Simulation summary

compound & symmetry & theory & remark & result \\
\hline
alpha-BaZn2As2 & Pnma & an optimally tuned hybrid (PBE-based, with a spin-orbit correction) & - & calculated E$_g$,dir − E$_g$,fund (OT hybrid functional) 0.00 eV \\
Tb2Ge2O7 & P41212 & an optimally tuned hybrid (PBE-based) & 4f levels left out & calculated E$_g$,dir − E$_g$,fund (OT hybrid functional) 0.00 eV; tuned short-range Hartree–Fock exchange fraction 29.1 %; Wannier spread Ω of the orbital used for tuning 1.05 Å² \\
Sc$_2$Se$_3$ & Fddd, orthorhombic & an optimally tuned hybrid (PBE-based, with a spin-orbit correction) & - & calculated E$_g$,dir − E$_g$,fund (OT hybrid functional) 0.03 eV \\
Ba$_2$ZnGaAsO$_3$ & P2$_1$/c, monoclinic & an optimally tuned hybrid (PBE-based, with a spin-orbit correction) & - & calculated E$_g$,dir − E$_g$,fund (OT hybrid functional) 0.00 eV \\